{"formula": "amorphous InGaZnO4", "case": "O atom (bonded to 3 In and 1 Zn; 3.95 Å from the defect) at interstitial H (charge -1; as a hydroxyl; nearest metals Ga at 2.5 Å, In at 2.7 Å, In at 2.9 Å, In at 2.9 Å and Zn at 3.0 Å)", "xc": "r²SCAN", "remark": "not checked against measurements; a learned potential made the glass; it may ionize in a larger cell; metals trap two of the electrons, and in HSE06 such forms are almost never as stable as charge +1; includes a lasting rearrangement of the glass; without the cell's charged background, about 0.2 eV higher per unit of positive charge; with the core hole its sign may differ", "initial-state O 1s core-level binding energy shift relative to the O average in the defect-free film [eV]": 0.36, "ΔE_B(O 1s, initial state) with respect to the same site in the defect-free cell [eV]": 0.08}